Relaxed structures from a DFT study of the etch step *WF5 + *F → WF6(g) (the W is an adatom, and takes F from the terrace) on W(110) with 0.9 F per nm² on its terrace

They can include metastable forms and reference structures, such as a clean host or a free molecule. Learned potentials proposed many of the starting structures, and made any amorphous part.

A slab (F6W65), relaxed in r2SCAN+rVV10 with the first 32 atoms held:
71
Lattice="10.9511 0 0 -3.6504 10.3248 0 0 0 22.5" pbc="T T F"
W 0.913 1.291 6
W 3.65 1.291 6
W 6.388 1.291 6
W 9.126 1.291 6
W 0 3.872 6
W 2.738 3.872 6
W 5.475 3.872 6
W 8.213 3.872 6
W -0.913 6.453 6
W 1.825 6.453 6
W 4.563 6.453 6
W 7.301 6.453 6
W -1.825 9.034 6
W 0.913 9.034 6
W 3.65 9.034 6
W 6.388 9.034 6
W 0 0 8.235
W 2.738 0 8.235
W 5.476 0 8.235
W 8.213 0 8.235
W -0.913 2.581 8.235
W 1.825 2.581 8.235
W 4.563 2.581 8.235
W 7.301 2.581 8.235
W -1.825 5.162 8.235
W 0.913 5.162 8.235
W 3.65 5.162 8.235
W 6.388 5.162 8.235
W -2.738 7.744 8.235
W 0 7.744 8.235
W 2.738 7.744 8.235
W 5.475 7.744 8.235
W 0.915 1.267 10.455
W 3.624 1.309 10.488
W 6.375 1.308 10.467
W 9.122 1.29 10.478
W 0.005 3.827 10.465
W 2.717 3.884 10.493
W 5.452 3.888 10.485
W 8.2 3.874 10.469
W -0.894 6.434 10.482
W 1.826 6.456 10.474
W 4.552 6.47 10.485
W 7.304 6.452 10.476
W -1.799 9.015 10.479
W 0.93 9.027 10.478
W 6.401 9.026 10.468
W 3.669 9.064 10.451
W 8.227 0.025 12.596
W 5.47 0.059 12.611
W 10.02 2.547 12.591
W 4.579 2.608 12.617
W 7.289 2.594 12.636
W 9.07 5.141 12.616
W 6.375 5.169 12.634
W -2.719 7.73 12.627
W 5.532 7.753 12.619
W -3.639 10.301 12.61
W -0.907 10.3 12.611
W 0.847 5.077 12.668
W 3.621 5.213 12.742
W 0.045 7.712 12.744
W 2.802 7.844 12.669
W 1.826 2.515 12.851
F 1.931 2.567 14.724
W 1.828 6.455 14.71
F 0.618 4.901 14.837
F 3.437 5.299 14.905
F 0.206 7.604 14.898
F 2.953 8.074 14.863
F 1.831 6.452 16.622

A slab (F6W65), relaxed in r2SCAN+rVV10 with the first 32 atoms held:
71
Lattice="10.9511 0 0 -3.6504 10.3248 0 0 0 22.5" pbc="T T F"
W 0.913 1.291 6
W 3.65 1.291 6
W 6.388 1.291 6
W 9.126 1.291 6
W 0 3.872 6
W 2.738 3.872 6
W 5.475 3.872 6
W 8.213 3.872 6
W -0.913 6.453 6
W 1.825 6.453 6
W 4.563 6.453 6
W 7.301 6.453 6
W -1.825 9.034 6
W 0.913 9.034 6
W 3.65 9.034 6
W 6.388 9.034 6
W 0 0 8.235
W 2.738 0 8.235
W 5.476 0 8.235
W 8.213 0 8.235
W -0.913 2.581 8.235
W 1.825 2.581 8.235
W 4.563 2.581 8.235
W 7.301 2.581 8.235
W -1.825 5.162 8.235
W 0.913 5.162 8.235
W 3.65 5.162 8.235
W 6.388 5.162 8.235
W -2.738 7.744 8.235
W 0 7.744 8.235
W 2.738 7.744 8.235
W 5.475 7.744 8.235
W 2.717 3.834 10.449
W 0.901 1.291 10.481
W 3.655 1.294 10.489
W 6.384 1.294 10.477
W 9.122 1.297 10.471
W -0.005 3.871 10.474
W 5.478 3.868 10.485
W 8.201 3.882 10.487
W 1.825 6.449 10.463
W -0.941 6.469 10.488
W 4.568 6.462 10.466
W 7.288 6.458 10.494
W -1.81 9.038 10.464
W 0.936 9.022 10.469
W 3.664 9.021 10.484
W 6.422 9.028 10.477
W 0.015 0.028 12.599
W 8.212 0.042 12.618
W -0.895 2.586 12.639
W 7.273 2.582 12.639
W 9.113 5.138 12.621
W 0.912 5.164 12.618
W 3.648 5.188 12.574
W 0.025 7.735 12.607
W -0.903 10.279 12.587
W 1.835 10.31 12.624
W 4.565 2.538 12.687
W 1.811 2.61 12.685
W 6.381 5.141 12.734
W 2.726 7.749 12.746
W 5.517 7.803 12.655
W -2.704 7.752 12.867
F 3.159 2.497 14.299
F 8.214 7.688 14.746
W 4.377 6.197 14.764
F 5.506 7.835 14.766
F 6.117 5.305 14.98
F 2.945 7.532 14.986
F 3.516 4.951 15.827

A slab (F6W65), relaxed in r2SCAN+rVV10 with the first 32 atoms held:
71
Lattice="10.9511 0 0 -3.6504 10.3248 0 0 0 22.5" pbc="T T F"
W 0.913 1.291 6
W 3.65 1.291 6
W 6.388 1.291 6
W 9.126 1.291 6
W 0 3.872 6
W 2.738 3.872 6
W 5.475 3.872 6
W 8.213 3.872 6
W -0.913 6.453 6
W 1.825 6.453 6
W 4.563 6.453 6
W 7.301 6.453 6
W -1.825 9.034 6
W 0.913 9.034 6
W 3.65 9.034 6
W 6.388 9.034 6
W 0 0 8.235
W 2.738 0 8.235
W 5.476 0 8.235
W 8.213 0 8.235
W -0.913 2.581 8.235
W 1.825 2.581 8.235
W 4.563 2.581 8.235
W 7.301 2.581 8.235
W -1.825 5.162 8.235
W 0.913 5.162 8.235
W 3.65 5.162 8.235
W 6.388 5.162 8.235
W -2.738 7.744 8.235
W 0 7.744 8.235
W 2.738 7.744 8.235
W 5.475 7.744 8.235
W 0.917 1.288 10.487
W 3.66 1.274 10.47
W 6.392 1.285 10.473
W 9.12 1.301 10.488
W 2.719 3.846 10.453
W -0.018 3.875 10.475
W 5.457 3.881 10.481
W 8.188 3.889 10.473
W 1.836 6.438 10.487
W 4.56 6.45 10.473
W -0.913 6.456 10.472
W 7.289 6.468 10.475
W -1.814 9.038 10.471
W 0.936 9.02 10.486
W 3.662 9.028 10.49
W 6.405 9.069 10.465
W 4.571 2.52 12.616
W 1.818 2.561 12.594
W 7.283 2.617 12.623
W -0.925 2.657 12.624
W 0.864 5.157 12.623
W 9.103 5.175 12.626
W 0.016 7.744 12.632
W -2.69 7.755 12.615
W 5.526 7.795 12.646
W -0.919 10.318 12.639
W 1.852 10.308 12.634
W 8.194 0.077 12.665
W 3.582 5.072 12.675
W 6.35 5.194 12.75
W -3.606 10.314 12.653
W 2.771 7.708 12.752
F 9.64 0.315 14.237
W 4.566 6.448 14.716
F 5.699 8.059 14.828
F 3.423 4.843 14.872
F 6.189 5.31 14.913
F 2.95 7.599 14.913
F 4.572 6.453 16.629

A slab (F6W65, net moment 0.8 μB), relaxed in r2SCAN+rVV10 with the first 32 atoms held:
71
Lattice="10.9511 0 0 -3.6504 10.3248 0 0 0 22.5" pbc="T T F"
W 0.913 1.291 6
W 3.65 1.291 6
W 6.388 1.291 6
W 9.126 1.291 6
W 0 3.872 6
W 2.738 3.872 6
W 5.475 3.872 6
W 8.213 3.872 6
W -0.913 6.453 6
W 1.825 6.453 6
W 4.563 6.453 6
W 7.301 6.453 6
W -1.825 9.034 6
W 0.913 9.034 6
W 3.65 9.034 6
W 6.388 9.034 6
W 0 0 8.235
W 2.738 0 8.235
W 5.476 0 8.235
W 8.213 0 8.235
W -0.913 2.581 8.235
W 1.825 2.581 8.235
W 4.563 2.581 8.235
W 7.301 2.581 8.235
W -1.825 5.162 8.235
W 0.913 5.162 8.235
W 3.65 5.162 8.235
W 6.388 5.162 8.235
W -2.738 7.744 8.235
W 0 7.744 8.235
W 2.738 7.744 8.235
W 5.475 7.744 8.235
W 0.913 1.291 10.482
W 3.654 1.282 10.473
W 6.388 1.291 10.466
W 9.122 1.299 10.473
W -0.009 3.873 10.473
W 2.731 3.863 10.463
W 5.466 3.883 10.484
W 8.194 3.886 10.481
W 1.839 6.447 10.486
W -0.913 6.453 10.468
W 4.563 6.453 10.504
W 7.287 6.459 10.486
W -1.816 9.033 10.473
W 0.932 9.02 10.481
W 3.66 9.023 10.485
W 6.395 9.043 10.463
W 0.018 0.025 12.617
W 8.222 0.044 12.609
W 4.554 2.537 12.609
W 1.807 2.556 12.617
W 7.284 2.584 12.63
W 10.028 2.589 12.642
W 0.877 5.14 12.613
W 9.118 5.176 12.631
W 0.008 7.731 12.631
W -2.702 7.766 12.613
W -0.902 10.317 12.642
W 1.841 10.322 12.63
W 3.605 5.098 12.68
W 6.405 5.149 12.733
W 2.72 7.756 12.733
W 5.521 7.808 12.68
F 3.507 4.928 14.779
F 5.622 7.981 14.778
F 6.108 5.343 14.881
F 3.013 7.562 14.881
W 4.563 6.455 15.491
F 3.414 6.131 16.914
F 5.709 6.782 16.915

A slab (F6W65), relaxed in r2SCAN+rVV10 with the first 32 atoms held:
71
Lattice="10.9511 0 0 -3.6504 10.3248 0 0 0 22.5" pbc="T T F"
W 0.913 1.291 6
W 3.65 1.291 6
W 6.388 1.291 6
W 9.126 1.291 6
W 0 3.872 6
W 2.738 3.872 6
W 5.475 3.872 6
W 8.213 3.872 6
W -0.913 6.453 6
W 1.825 6.453 6
W 4.563 6.453 6
W 7.301 6.453 6
W -1.825 9.034 6
W 0.913 9.034 6
W 3.65 9.034 6
W 6.388 9.034 6
W 0 0 8.235
W 2.738 0 8.235
W 5.476 0 8.235
W 8.213 0 8.235
W -0.913 2.581 8.235
W 1.825 2.581 8.235
W 4.563 2.581 8.235
W 7.301 2.581 8.235
W -1.825 5.162 8.235
W 0.913 5.162 8.235
W 3.65 5.162 8.235
W 6.388 5.162 8.235
W -2.738 7.744 8.235
W 0 7.744 8.235
W 2.738 7.744 8.235
W 5.475 7.744 8.235
W 2.721 3.836 10.448
W 0.906 1.29 10.485
W 3.652 1.287 10.491
W 6.381 1.299 10.47
W 9.122 1.297 10.474
W -0.004 3.867 10.477
W 5.473 3.872 10.479
W 8.198 3.884 10.485
W -0.91 6.447 10.469
W 1.83 6.44 10.466
W 4.577 6.471 10.487
W 7.291 6.459 10.49
W -1.819 9.033 10.478
W 0.933 9.022 10.47
W 3.66 9.024 10.483
W 6.397 9.047 10.465
W 0.001 0.01 12.622
W 8.215 0.029 12.609
W -0.897 2.582 12.639
W 7.271 2.592 12.629
W -1.814 5.166 12.63
W 0.912 5.159 12.637
W 3.652 5.176 12.604
W 0.022 7.727 12.62
W -2.725 7.75 12.617
W -0.911 10.257 12.62
W 1.83 10.322 12.619
W 4.568 2.537 12.687
W 1.8 2.603 12.668
W 5.515 7.791 12.711
W 6.422 5.145 12.767
W 2.707 7.764 12.756
F 3.125 2.35 14.269
F 6.242 5.422 14.78
F 5.358 7.596 14.796
F 3.014 7.714 14.776
W 4.169 5.93 14.926
F 4.465 4.316 15.805
F 2.531 5.666 15.785

A slab (F6W65), relaxed in r2SCAN+rVV10 with the first 32 atoms held:
71
Lattice="10.9511 0 0 -3.6504 10.3248 0 0 0 22.5" pbc="T T F"
W 0.913 1.291 6
W 3.65 1.291 6
W 6.388 1.291 6
W 9.126 1.291 6
W 0 3.872 6
W 2.738 3.872 6
W 5.475 3.872 6
W 8.213 3.872 6
W -0.913 6.453 6
W 1.825 6.453 6
W 4.563 6.453 6
W 7.301 6.453 6
W -1.825 9.034 6
W 0.913 9.034 6
W 3.65 9.034 6
W 6.388 9.034 6
W 0 0 8.235
W 2.738 0 8.235
W 5.476 0 8.235
W 8.213 0 8.235
W -0.913 2.581 8.235
W 1.825 2.581 8.235
W 4.563 2.581 8.235
W 7.301 2.581 8.235
W -1.825 5.162 8.235
W 0.913 5.162 8.235
W 3.65 5.162 8.235
W 6.388 5.162 8.235
W -2.738 7.744 8.235
W 0 7.744 8.235
W 2.738 7.744 8.235
W 5.475 7.744 8.235
W 0.914 1.292 10.483
W 3.656 1.285 10.474
W 6.386 1.293 10.47
W 9.122 1.295 10.479
W -0.006 3.873 10.476
W 2.736 3.869 10.469
W 5.468 3.88 10.479
W 8.21 3.876 10.472
W 1.832 6.441 10.473
W -0.916 6.455 10.472
W 4.547 6.461 10.492
W 7.283 6.462 10.489
W -1.82 9.034 10.47
W 0.93 9.023 10.479
W 3.662 9.02 10.493
W 6.395 9.036 10.472
W 0.015 0.016 12.618
W 5.476 0.014 12.617
W 8.213 0.046 12.604
W -0.916 2.594 12.642
W 1.821 2.567 12.613
W 4.577 2.559 12.613
W 7.299 2.605 12.634
W 0.886 5.147 12.623
W 6.414 5.182 12.626
W 9.119 5.169 12.636
W -0.006 7.734 12.62
W -2.713 7.763 12.631
W -0.907 10.313 12.635
W 3.598 5.157 12.713
W 5.525 7.768 12.749
W 2.736 7.72 12.755
F 4.027 4.626 14.676
F 2.755 8.08 14.806
F 5.406 8.098 14.794
W 4.107 6.607 15.27
F 5.635 5.82 15.968
F 2.621 5.87 16.083
F 4.126 7.715 16.775

A slab (F6W65), relaxed in r2SCAN+rVV10 with the first 32 atoms held:
71
Lattice="10.9511 0 0 -3.6504 10.3248 0 0 0 22.5" pbc="T T F"
W 0.913 1.291 6
W 3.65 1.291 6
W 6.388 1.291 6
W 9.126 1.291 6
W 0 3.872 6
W 2.738 3.872 6
W 5.475 3.872 6
W 8.213 3.872 6
W -0.913 6.453 6
W 1.825 6.453 6
W 4.563 6.453 6
W 7.301 6.453 6
W -1.825 9.034 6
W 0.913 9.034 6
W 3.65 9.034 6
W 6.388 9.034 6
W 0 0 8.235
W 2.738 0 8.235
W 5.476 0 8.235
W 8.213 0 8.235
W -0.913 2.581 8.235
W 1.825 2.581 8.235
W 4.563 2.581 8.235
W 7.301 2.581 8.235
W -1.825 5.162 8.235
W 0.913 5.162 8.235
W 3.65 5.162 8.235
W 6.388 5.162 8.235
W -2.738 7.744 8.235
W 0 7.744 8.235
W 2.738 7.744 8.235
W 5.475 7.744 8.235
W 0.919 1.285 10.474
W 3.658 1.285 10.468
W 6.384 1.299 10.476
W 9.128 1.291 10.483
W -0.005 3.865 10.467
W 2.74 3.877 10.488
W 5.466 3.882 10.479
W 8.208 3.874 10.479
W -0.91 6.442 10.467
W 1.815 6.449 10.505
W 4.547 6.467 10.495
W 7.296 6.453 10.473
W -1.808 9.022 10.475
W 0.93 9.02 10.489
W 3.66 9.043 10.465
W 6.398 9.035 10.468
W 8.242 0.021 12.598
W 5.46 0.051 12.62
W 1.827 2.531 12.596
W -0.908 2.579 12.624
W 4.561 2.583 12.634
W 7.304 2.596 12.64
W 6.364 5.168 12.638
W 9.123 5.154 12.626
W 8.21 7.729 12.617
W 5.51 7.762 12.634
W -3.641 10.312 12.636
W -0.907 10.32 12.617
W 0.855 5.163 12.671
W 3.68 5.166 12.695
W 0.01 7.707 12.741
W 2.798 7.804 12.742
F 2.174 4.889 14.366
F 2.606 8.579 14.707
F -0.01 7.956 14.797
W 1.661 6.829 15.175
F 0.489 5.595 15.92
F 3.264 6.313 15.949
F 1.419 7.872 16.707
